DFT results

Calculations on chalcopyrite CdSnAs2 with DFT-r2SCAN yield an energy required to separate the solid into free neutral atoms of 2.70 eV atom⁻¹.
With vdW-DF-cx, we obtain for K2AgVS4 (space group Fddd) a formation enthalpy of -0.99 eV atom⁻¹.